DFT results

At the DFT-r2SCAN level, Ca2Ga2Sn in Cmmm shows a CIELAB lightness L* of 80, a CIE 1976 a* coordinate of 1, a CIELAB b* of 1 and a metric chroma C*ab of 1. At the r2SCAN+rVV10 level, Bi3InLa in #11 shows a width of the hyperbolic frequency range of 0.00 eV and an interband ε2 averaged over 800–2500 nm of 46. According to DFT-r2SCAN, Zn2Pt3Ti in #164 has a Ti 3d partial density of states at the Fermi level per eV per Ti atom of 1.06, a Pt 5d partial density of states at the Fermi level per eV per Pt atom of 0.39 and a Zn 3d partial density of states at the Fermi level per eV per Zn atom of 0.008. According to DFT-r2SCAN, Ni5GeAs in #123 has a rigidity modulus of 64.6 GPa, a tensile modulus of 174 GPa, a transverse contraction ratio of 0.35, a density of 8.78 g cm⁻³, a hydrostatic bulk modulus of 192 GPa and a universal elastic anisotropy index of 1.1. At the r2SCAN+rVV10 shifted to the HSE06 gap level, InCs2Sb in #38 shows a theoretical absorption onset relative to the band gap of 0.01 eV, a photon energy at which the direct absorption coefficient reaches 10 μm⁻¹ of 1.37 eV and a theoretical maximum power conversion efficiency of a 0.5 μm thick solar cell from direct absorption of 18.2 %. According to DFT-r2SCAN, Ga3Pt4MgBa2 in #115 has a K0 of 86 GPa. At the DFT-r2SCAN level, CoCrTa in #74 shows a real part of the dielectric function at 633 nm of 2.0 and an imaginary relative permittivity (2nk) at 633 nm of 34. At the DFT-r2SCAN level, AgHgPS4 in Pc shows a number of electrons in occupied 4d states per Ag atom of 9.9, an occupied Ag 4d band center relative to the valence band maximum of -2.82 eV, a number of electrons in occupied 5d states per Hg atom of 9.9, an occupied Hg 5d band center relative to the valence band maximum of -6.49 eV, a number of electrons in occupied 3p states per P atom of 2.8 and a number of electrons in occupied 3p states per S atom of 4.7.